{"compound": "one lithium atom on free-standing graphene with a six-atom hole (one ring) whose 6 rim atoms each carry one hydrogen atom", "method": "RPBE on r2SCAN+rVV10 geometries", "remark": "not checked against measurements", "energy barrier for passing through the monolayer from the landing site [eV]": 1.04}